DFT results

According to HISS + transition-state theory with a kT/h prefactor, an O vacancy in the near-interface region of amorphous Al₂O₃ on a single WSe₂ layer (1.7 Å into the amorphous Al2O3 from interface 1, total charge 0, reaction: the O vacancy + H2 → 2 H on its cations) (remark: one path at one site in one model; an end point may not be fully relaxed; may include a change elsewhere in the stack; not checked against measurements) has a log10 of the zero-point-corrected forward rate per second (at 125 °C) of -1.1, a log10 of the zero-point-corrected forward rate per second (at 400 °C) of 4.9, a log10 of the zero-point-corrected reverse rate per second (at 125 °C) of -9.9 and a log10 of the zero-point-corrected reverse rate per second (at 400 °C) of -0.4.